First-principles data

## BaCaCl6Na2 (R3)
r²SCAN results
bandgap (r2SCAN, SOC not included): 6.08 eV

## C14H13Cl2NO2S (P-1)
r²SCAN results
bandgap (r2SCAN, SOC not included): 3.72 eV

## AcGeN5Th2 (I4/mcm)
r²SCAN results
bandgap (r2SCAN, SOC not included): 2.17 eV

## RbSe3Tl (Cmc2_1)
r²SCAN results
bandgap (r2SCAN, SOC not included): 0.81 eV

## K4P2S6 (P21/c)
r²SCAN results
bandgap (r2SCAN, SOC not included): 3.41 eV

## O4SnZr (Cmmm)
r²SCAN results
bandgap (r2SCAN, SOC not included): 2.84 eV

## CaI4In2 (C2/m)
r²SCAN results
bandgap (r2SCAN, SOC not included): 2.57 eV

## Cs2K2OCl2 (I4/mmm)
r²SCAN results
bandgap (r2SCAN, SOC not included): 1.74 eV

## Cu2F8Mg (P2_1/c)
r²SCAN results
bandgap (r2SCAN, SOC not included): 1.16 eV

## Bi5Cl12Ga3 (R-3c)
r²SCAN results
bandgap (r2SCAN, SOC not included): 2.03 eV

## Cl6IrLiNa2 (R3)
r²SCAN results
bandgap (r2SCAN, SOC not included): 2.64 eV

## O4Te3Y4 (Amm2)
r²SCAN results
bandgap (r2SCAN, SOC not included): 0.75 eV

## CdAu2I4 (I-4)
r²SCAN results
bandgap (r2SCAN, SOC not included): 1.33 eV

## CaGa2Se4 (Fddd)
r²SCAN results
bandgap (r2SCAN, SOC not included): 2.45 eV

## Br6FrK5 (C2/m)
r²SCAN results
bandgap (r2SCAN, SOC not included): 4.89 eV

## Co2O3 (Pbcn)
r²SCAN results
bandgap (r2SCAN, SOC not included): 1.21 eV
observed: Co2O3 (phase not stated): band gap = 1.8 eV (approximate value)

## B2Br8Sr (C2/c)
r²SCAN results
bandgap (r2SCAN, SOC not included): 4.72 eV

## La4O12Zr3 (P-1)
r²SCAN results
bandgap (r2SCAN, SOC not included): 4.13 eV

## Ag5KS3 (P-62c)
r²SCAN results
bandgap (r2SCAN, SOC not included): 0.82 eV

## BeCaO4Si (Cm)
r²SCAN results
bandgap (r2SCAN, SOC not included): 4.98 eV

## AcAs2O6Tl3 (P-3m1)
r²SCAN results
bandgap (r2SCAN, SOC not included): 3.07 eV

## FHLa2Te2 (P-6m2)
r²SCAN results
bandgap (r2SCAN, SOC not included): 1.84 eV

## LaPSe4 (P2_1/m)
r²SCAN results
bandgap (r2SCAN, SOC not included): 1.63 eV

## AuP (Imma)
r²SCAN results
bandgap (r2SCAN, SOC not included): 0.75 eV

## Ag2B4O7 (P-1)
r²SCAN results
bandgap (r2SCAN, SOC not included): 2.62 eV

## HgI6Tl4 (P4/mnc)
r²SCAN results
bandgap (r2SCAN, SOC not included): 1.33 eV

## PbRa2Se3 (Immm)
r²SCAN results
bandgap (r2SCAN, SOC not included): 2.21 eV

## C3KN5O4 (P2_1/c)
r²SCAN results
bandgap (r2SCAN, SOC not included): 1.59 eV

## O4TiZn2 (Imma)
r²SCAN results
bandgap (r2SCAN, SOC not included): 1.86 eV
observed: O4TiZn2 (cubic inverse spinel, Fd-3m): optical gap = 3.44 eV (direct Tauc plot, phase assigned within multiphase powder, diffuse reflectance Tauc plot)

## Ag2BaTe2 (Pnma)
r²SCAN results
bandgap (r2SCAN, SOC not included): 1.13 eV

## C2O6SbTl (C2/c)
r²SCAN results
bandgap (r2SCAN, SOC not included): 3.63 eV

## Al2CaO4 (P6_3)
r²SCAN results
bandgap (r2SCAN, SOC not included): 4.97 eV